DFT results

Bi(SO3)F (P2_1/m, No. 11) by r2SCAN => static dielectric constant κ 17
Mg4MnSe5 (I-4) by r²SCAN+rVV10 and HSE06 => static dielectric constant κ 7
In4P6N12S (Cm, No. 8) by r2SCAN => static dielectric constant κ 14
sodium calcium aluminum phosphide (Na3Ca3AlP4) (P6_3mc, No. 186) by r2SCAN => static dielectric constant κ 14
barium manganese tin oxide (Ba2MnSnO6) (Fm-3m, No. 225) by r²SCAN+U and HSE06 => static dielectric constant κ 21
CuCo2(AsO4)2 (P-1) by r²SCAN+U and HSE06 => static dielectric constant κ 7
BaVTeO6 (P-31c, No. 163) by r²SCAN and HSE06 => static dielectric constant κ 12
Mg2In2Se4S (P-3m1) by r²SCAN and r²SCAN+rVV10 => static dielectric constant κ 13
thallium(I) chromate (C2/m, No. 12) by r2SCAN => static dielectric constant κ 19
barium indium tantalum oxide (BaInTaO5) (C2/c, No. 15) by r2SCAN => static dielectric constant κ 40
RbErS2 (R-3m) by r²SCAN and r²SCAN+rVV10 => static dielectric constant κ 11
MnTaMoO6 (P42nm) by r²SCAN+U and HSE06 => static dielectric constant κ 60